First-principles data

Crystal & Symmetry & Method & Result \\
\hline
Mo₃Nb & Fm3̄m, cubic & r2SCAN meta-GGA & smallest molybdenum–molybdenum separation d_min 2.76 angstrom; NN Nb–Mo separation 2.76 angstrom \\
AuLa₄Se₂Te & P2/m, monoclinic & r²SCAN+rVV10 & NN La–Se separation 3.02 angstrom; NN La–Au separation 3.08 angstrom; NN La–Te separation 3.19 angstrom \\